Computed values

Rb2SrCdSb2 (space group P-4m2, #115) by MS2 → average electron effective mass 0.12 m_0
K3MgZn2P3O12 (space group C2, #5) by DFT (PBEsol) → average electron effective mass 0.53 m_0
NaCuSe (space group Cmme) by DFT (PBEsol) → average electron effective mass 0.39 m_0
Cd2Zn5S5Se2 (space group R3m, #160) by r2SCAN meta-GGA → average electron effective mass 0.16 m_0
CaGa2Te4 (space group P-42m, #111) by DFT-LDA → average electron effective mass 0.14 m_0
MgSn3O4 (space group I4mm, #107), shear strain of +1.2% between the [110] and [001] directions by rev-vdW-DF2 → average electron effective mass 0.49 m_0
tetragonal SrZrO3 (space group I4/mcm, #140), pressure: 3 GPa by DFT-LDA → average electron effective mass 0.70 m_0
C14H14Cl2CdN2O (space group P-1, #2) by DFT-LDA (remark: doubtful) → average electron effective mass 3.43 m_0